When NiCuZnGa [F-43m] is calculated with DFT-r2SCAN, the electrons per atom (filled shells, Ni 3d) is 9.0, the band centre from the Fermi level (filled shells, Ni 3d) is -1.89 eV, the electrons per atom (filled shells, Cu 3d) is 9.7, the band centre from the Fermi level (filled shells, Cu 3d) is -3.76 eV, the electrons per atom (filled shells, Zn 3d) is 10 and the band centre from the Fermi level (filled shells, Zn 3d) is -7.82 eV. We ran DFT-r2SCAN on Ag2ScF5 [Pnma] and found that its electrons per atom (filled shells, Ag 4d) is 10, its band centre from the valence band top (filled shells, Ag 4d) is -0.71 eV, its electrons per atom (filled shells, Sc 3d) is 1.0, its band centre from the valence band top (filled shells, Sc 3d) is -4.70 eV, its electrons per atom (filled shells, F 2p) is 5.6 and its band centre from the valence band top (filled shells, F 2p) is -3.99 eV. We ran DFT-r2SCAN on U2Pt2In [P4/mbm] and found that its electrons per atom (filled shells, In 5s) is 1.1, its band centre from the Fermi level (filled shells, In 5s) is -5.65 eV, its electrons per atom (filled shells, In 5p) is 1.9 and its band centre from the Fermi level (filled shells, In 5p) is -2.48 eV. We ran DFT-r2SCAN on ZrTiSbP [P-3m1] and found that its electrons per atom (filled shells, Zr 4d) is 3.2, its band centre from the Fermi level (filled shells, Zr 4d) is -2.81 eV, its electrons per atom (filled shells, Ti 3d) is 3.0, its band centre from the Fermi level (filled shells, Ti 3d) is -2.16 eV, its electrons per atom (filled shells, Sb 5s) is 1.6 and its band centre from the Fermi level (filled shells, Sb 5s) is -9.68 eV. When C20H15N3O [P-1] is calculated with r²SCAN+rVV10, the electrons per atom (filled shells, C 2p) is 2.8, the band centre from the valence band top (filled shells, C 2p) is -4.80 eV, the electrons per atom (filled shells, H 1s) is 0.7, the band centre from the valence band top (filled shells, H 1s) is -5.84 eV, the electrons per atom (filled shells, O 2p) is 4.6 and the band centre from the valence band top (filled shells, O 2p) is -3.58 eV. We ran DFT-r2SCAN on Sr2PtCu3Sn4 [P-4m2] and found that its electrons per atom (filled shells, Pt 5d) is 9.2, its band centre from the Fermi level (filled shells, Pt 5d) is -3.36 eV, its electrons per atom (filled shells, Cu 3d) is 9.8, its band centre from the Fermi level (filled shells, Cu 3d) is -3.21 eV, its electrons per atom (filled shells, Sn 5s) is 1.6 and its band centre from the Fermi level (filled shells, Sn 5s) is -7.49 eV. When RuIrPd2 [R3m] is calculated with DFT-r2SCAN, the electrons per atom (filled shells, Ru 4d) is 7.1, the band centre from the Fermi level (filled shells, Ru 4d) is -3.31 eV, the electrons per atom (filled shells, Ir 5d) is 7.8, the band centre from the Fermi level (filled shells, Ir 5d) is -3.97 eV, the electrons per atom (filled shells, Pd 4d) is 9.3 and the band centre from the Fermi level (filled shells, Pd 4d) is -2.90 eV. When ThRu4P12 [Im-3] is calculated with DFT-r2SCAN, the electrons per atom (filled shells, Th 6d) is 2.5, the band centre from the valence band top (filled shells, Th 6d) is -5.28 eV, the electrons per atom (filled shells, Th 5f) is 0.8, the band centre from the valence band top (filled shells, Th 5f) is -2.60 eV, the electrons per atom (filled shells, Ru 4d) is 7.3 and the band centre from the valence band top (filled shells, Ru 4d) is -3.37 eV. We ran r²SCAN+rVV10 on Cs2Rb3KH6 [C2/m] and found that its electrons per atom (filled shells, Cs 5p) is 6.0, its band centre from the valence band top (filled shells, Cs 5p) is -8.27 eV, its electrons per atom (filled shells, Rb 4p) is 6.0, its band centre from the valence band top (filled shells, Rb 4p) is -10.64 eV, its electrons per atom (filled shells, K 3p) is 6.0 and its band centre from the valence band top (filled shells, K 3p) is -13.41 eV. We ran DFT-r2SCAN on RhInGe [P-62m] and found that its electrons per atom (filled shells, Ge 4s) is 1.4, its band centre from the Fermi level (filled shells, Ge 4s) is -8.59 eV, its electrons per atom (filled shells, Ge 4p) is 2.6 and its band centre from the Fermi level (filled shells, Ge 4p) is -3.92 eV. When Sc2BiTe [R3m] is calculated with r²SCAN+rVV10, the electrons per atom (filled shells, Sc 3d) is 1.9, the band centre from the Fermi level (filled shells, Sc 3d) is -2.32 eV, the electrons per atom (filled shells, Bi 6s) is 1.7, the band centre from the Fermi level (filled shells, Bi 6s) is -11.35 eV, the electrons per atom (filled shells, Bi 6p) is 4.0 and the band centre from the Fermi level (filled shells, Bi 6p) is -2.82 eV. When CeRhPbH2 [P6_3/mmc] is calculated with DFT-r2SCAN, the electrons per atom (filled shells, Ce 5d) is 1.9, the band centre from the Fermi level (filled shells, Ce 5d) is -2.94 eV, the electrons per atom (filled shells, Ce 4f) is 1.2, the band centre from the Fermi level (filled shells, Ce 4f) is -0.48 eV, the electrons per atom (filled shells, Rh 4d) is 8.4 and the band centre from the Fermi level (filled shells, Rh 4d) is -2.60 eV. When Mg5HfPd6 [Immm] is calculated with DFT-r2SCAN, the electrons per atom (filled shells, Hf 5d) is 3.0, the band centre from the Fermi level (filled shells, Hf 5d) is -3.19 eV, the electrons per atom (filled shells, Pd 4d) is 9.5 and the band centre from the Fermi level (filled shells, Pd 4d) is -3.45 eV. We ran DFT-r2SCAN on La2Pt3Al4Ge [P-4m2] and found that its electrons per atom (filled shells, La 5d) is 2.1, its band centre from the Fermi level (filled shells, La 5d) is -2.51 eV, its electrons per atom (filled shells, La 4f) is 0.2, its band centre from the Fermi level (filled shells, La 4f) is -2.00 eV, its electrons per atom (filled shells, Pt 5d) is 9.0 and its band centre from the Fermi level (filled shells, Pt 5d) is -3.69 eV. We ran r²SCAN+rVV10 on C17H17N3Zn [C2/c] and found that its electrons per atom (filled shells, N 2p) is 3.4, its band centre from the valence band top (filled shells, N 2p) is -4.66 eV, its electrons per atom (filled shells, H 1s) is 0.7, its band centre from the valence band top (filled shells, H 1s) is -6.51 eV, its electrons per atom (filled shells, Zn 3d) is 9.9 and its band centre from the valence band top (filled shells, Zn 3d) is -4.39 eV. We ran r²SCAN+rVV10 on CsCd2Zn2As3 [P4mm] and found that its electrons per atom (filled shells, As 4s) is 1.8, its band centre from the valence band top (filled shells, As 4s) is -10.67 eV, its electrons per atom (filled shells, As 4p) is 4.6 and its band centre from the valence band top (filled shells, As 4p) is -2.53 eV. We ran DFT-r2SCAN on Ac3Pt4Si2 [C2/m] and found that its electrons per atom (filled shells, Si 3p) is 2.8 and its band centre from the Fermi level (filled shells, Si 3p) is -3.19 eV. When La4SnSb2 [I-42d] is calculated with r²SCAN+rVV10, the electrons per atom (filled shells, Sn 5p) is 3.0, the band centre from the Fermi level (filled shells, Sn 5p) is -1.56 eV, the electrons per atom (filled shells, Sb 5s) is 1.5, the band centre from the Fermi level (filled shells, Sb 5s) is -9.28 eV, the electrons per atom (filled shells, Sb 5p) is 3.6 and the band centre from the Fermi level (filled shells, Sb 5p) is -2.58 eV. When Tl2AgCuCl5 [Cmc2_1] is calculated with r²SCAN+U+rVV10, the electrons per atom (filled shells, Tl 6s) is 1.9, the band centre from the Fermi level (filled shells, Tl 6s) is -3.42 eV, the electrons per atom (filled shells, Tl 6p) is 0.9, the electrons per atom (filled shells, Ag 4d) is 9.8, the band centre from the Fermi level (filled shells, Ag 4d) is -2.26 eV and the electrons per atom (filled shells, Cu 3d) is 9.6. When Ta2Mn3Fe [R-3m] is calculated with DFT-r2SCAN, the electrons per atom (filled shells, Ta 5d) is 4.1, the band centre from the Fermi level (filled shells, Ta 5d) is -2.39 eV, the electrons per atom (filled shells, Mn 3d) is 5.8, the band centre from the Fermi level (filled shells, Mn 3d) is -2.33 eV, the electrons per atom (filled shells, Fe 3d) is 6.8 and the band centre from the Fermi level (filled shells, Fe 3d) is -2.50 eV. We ran r²SCAN+rVV10 on C16H12Cl3NO4 [P1] and found that its electrons per atom (filled shells, N 2p) is 1.9, its band centre from the valence band top (filled shells, N 2p) is -7.82 eV, its electrons per atom (filled shells, Cl 3p) is 5.1 and its band centre from the valence band top (filled shells, Cl 3p) is -2.52 eV. When K2EuNb5O15 [Pbam] is calculated with DFT-r2SCAN, the electrons per atom (filled shells, Nb 4d) is 2.5, the band centre from the valence band top (filled shells, Nb 4d) is -3.97 eV, the electrons per atom (filled shells, O 2p) is 4.9 and the band centre from the valence band top (filled shells, O 2p) is -2.47 eV. When Sc2(SeO4)3 [P2_1/c] is calculated with DFT-r2SCAN, the electrons per atom (filled shells, Sc 3d) is 1.1, the band centre from the valence band top (filled shells, Sc 3d) is -3.02 eV, the electrons per atom (filled shells, Se 4p) is 1.3, the band centre from the valence band top (filled shells, Se 4p) is -5.33 eV, the electrons per atom (filled shells, O 2p) is 4.9 and the band centre from the valence band top (filled shells, O 2p) is -2.06 eV. We ran DFT-r2SCAN on Ca2Zn6Ga [P-3m1] and found that its electrons per atom (filled shells, Zn 3d) is 10, its band centre from the Fermi level (filled shells, Zn 3d) is -7.56 eV, its electrons per atom (filled shells, Ga 4s) is 1.6, its band centre from the Fermi level (filled shells, Ga 4s) is -6.41 eV, its electrons per atom (filled shells, Ga 4p) is 3.7 and its band centre from the Fermi level (filled shells, Ga 4p) is -2.52 eV.